Calculated properties

Formula & Space group & System & Functional & Result \\
\hline
Nb3TiO8 & Cmmm & -4.5% uniaxial strain along [010], other dimensions held & r2SCAN & density of states within about 0.4 eV of the Fermi level 0.432 states/eV per atom; energy relative to the unstrained cell 43.25 meV/atom; uniaxial stress, positive in tension -27.34 GPa \\
Sn$_2$Si$_4$C$_5$Ge & #156 & -1% (0001) biaxial strain & r2SCAN & density of states within about 0.4 eV of the Fermi level 0.142 states/eV per atom \\
SnPt$_2$Sb$_2$Te$_6$ & #160 & - & r2SCAN+rVV10 & density of states within about 0.4 eV of the Fermi level 0.431 states/eV per atom \\
TaNbN2 & P-6 & +1.5% shear strain between [11-20] and [1-100] & PBE & density of states within about 0.4 eV of the Fermi level 0.126 states/eV per atom \\
Pt$_2$Ni$_6$GeSi$_7$ & #6 & under 15 GPa pressure & r2SCAN & density of states within about 0.4 eV of the Fermi level 0.248 states/eV per atom \\
Cr$_3$O & #163 & +2.4% [0001] uniaxial strain, lateral dimensions fixed & PBE & density of states within about 0.4 eV of the Fermi level 1.180 states/eV per atom \\
IrNi$_7$Si$_8$ & #8 & - & PBE & density of states within about 0.4 eV of the Fermi level 0.267 states/eV per atom \\
Ag11CuSn4 & Fmm2 & - & r2SCAN & density of states within about 0.4 eV of the Fermi level 0.243 states/eV per atom \\
TaMn2 & P63/mmc & +1.6% biaxial strain in the (0001) plane, other dimensions held & LDA & density of states within about 0.4 eV of the Fermi level 1.489 states/eV per atom \\
MnFe$_2$Ni$_3$ & #12 & -1% (100) biaxial strain & BLYP & density of states within about 0.4 eV of the Fermi level 0.987 states/eV per atom; spin polarisation near the Fermi level 4.42 %; largest spin moment on one atom 2.693 μB \\
Ti$_3$V$_2$Si$_3$ & #193 & -3% (10-10) biaxial strain & LDA & density of states within about 0.4 eV of the Fermi level 0.644 states/eV per atom \\
MnFe$_2$Pd$_4$Ni$_5$ & #25 & +1% (001) biaxial strain & PBEsol & density of states within about 0.4 eV of the Fermi level 0.834 states/eV per atom; spin polarisation near the Fermi level -42.83 %; largest spin moment on one atom 3.447 μB; energy relative to the unstrained cell 1.881 meV/atom; mean in-plane stress, positive in tension 2.498 GPa \\